Computed values

La8SiAs3Te4 (R-3m); r2SCAN+rVV10; mean Bader basin volume (La): 23.9 Å³; mean Bader basin volume (Si): 36.8 Å³; mean Bader basin volume (As): 36.1 Å³; mean Bader basin volume (Te): 42.6 Å³